Calculated properties

| Compound | Symmetry | Theory | Result |
|---|---|---|---|
| In2VO5 | Pna21 | r²SCAN+U | elastic stiffness C11 258 GPa; elastic stiffness C12 117 GPa; elastic stiffness C13 138 GPa; elastic stiffness C22 269 GPa; elastic stiffness C23 152 GPa; elastic stiffness C33 348 GPa |
| Sr7TiN6 | Pbcn | r²SCAN | average Bader volume of Sr 19.0 Å3; average Bader volume of Ti 8.7 Å3; average Bader volume of N 20.9 Å3 |
| Cd4Te2SeS | I-42m | r²SCAN+rVV10 | V_zz at the S nucleus -2.29 ×10²¹ V/m²; S-site field-gradient asymmetry parameter 0.00; magnitude of C_Q(S) 3.84 MHz; S NQR frequency ν_NQR (highest line) 1.92 MHz |
| CaY2O4 | Cmcm | r²SCAN | mean atoms-in-molecules (AIM) charge on Ca 1.58 e; mean atoms-in-molecules (AIM) charge on Y 2.17 e; mean atoms-in-molecules (AIM) charge on O -1.48 e |
| RbZnO | Immm | HSE | theoretical direct gap E_g^dir 1.86 eV; theoretical SOC-corrected band gap 1.86 eV |
| Pb2BiAuTe2S3 | Pmmn | r²SCAN+rVV10 | DOS at E_F 0.071 per eV per atom |
| K2YbBe2F8 | R-3m | r²SCAN | distance between the nearest beryllium and fluorine atoms 1.52 angstrom; distance between the nearest ytterbium and fluorine atoms 2.43 angstrom; distance between the nearest potassium and fluorine atoms 2.49 angstrom |
| LaCrO4 (lanthanum chromate(V)) | I41/amd | r²SCAN+U | V_zz at the La nucleus -0.34 ×10²¹ V/m²; La-site field-gradient asymmetry parameter 0.00; magnitude of C_Q(La) 1.68 MHz; La NQR frequency ν_NQR (highest line) 0.359 MHz; V_zz at the Cr nucleus 5.60 ×10²¹ V/m²; Cr-site field-gradient asymmetry parameter 0.00 |
| Rb2Mo3O10 (rubidium trimolybdate) | C2/c | r²SCAN | distance between the nearest molybdenum and oxygen atoms 1.71 angstrom; distance between the nearest rubidium and oxygen atoms 2.90 angstrom |
| V3O5F | P2/m | r²SCAN+U shifted to the HSE06 gap | n at 589 nm along the indicatrix axis 44° from the crystallographic c axis 2.56; RI at 589 nm (vibration direction 41° from a) 2.85; index of refraction for b-polarized light (589 nm) 3.13 |
| Sc2Ir2O7 | Fd-3m | r²SCAN | Sc 3d PDOS at E_F (states/eV/Sc atom) 0.057; Ir 5d PDOS at E_F (states/eV/Ir atom) 0.86; O 2p PDOS at E_F (states/eV/O atom) 0.098 |
| MnSbSe | P21/c | r²SCAN | average Bader volume of Mn 13.3 Å3; average Bader volume of Sb 30.2 Å3; average Bader volume of Se 28.2 Å3 |